DFT results

Calculations on orthorhombic SrLaAgSSe2 [Cmcm] with vdW-DF-C09 yield a hole effective mass (harmonic mean over directions) of 0.771 m_0.
Calculations on orthorhombic Sr2MnO3 [Immm] with PBEsol+U yield a calculated energy gap of 0.00 eV.
With DFT-PBEsol, we obtain for tetragonal Pb2In2O5 [P4/mmm] a lowest Γ-point phonon frequency excluding acoustic modes (imaginary reported as negative) of -165.0 1/cm.
Calculations on ilmenite NiTiO3 (-1.5% uniaxial strain along [0001], other dimensions held) with rigid-ion Morse (force field) (remark: not the ground state) yield an energy relative to the unstrained structure of 2.162 meV atom⁻¹ and a uniaxial stress (tension positive) of -4.483 GPa.
With DFT-HSE06, we obtain for rhombohedral GdRhH6 [R-3m] a Debye temperature derived from elastic moduli of 446.4 K.
Calculations on tetragonal TiCu2Ag [P4mm] with DFT-PBEsol yield a mean density of states in a window of roughly ±0.2 eV centred on E_F of 0.748 states/eV per atom, an average v_F of 3.899 10⁵ m/s, a G_H of 38.88 GPa, a Young's modulus (Voigt–Reuss–Hill average) of 106.8 GPa, an elastic stiffness c11 of 163.5 GPa and an elastic stiffness c12 of 117.8 GPa.
Calculations on tetragonal MgAl2GeN4 [I-42m] with DFT-PBEsol yield an atomic volume of 11.1 A^3/atom.
With HSE06+D3, we obtain for hexagonal YFBr2 [P63/mmc] (remark: without LO-TO splitting) a top zone-centre optical mode of 343 1/cm.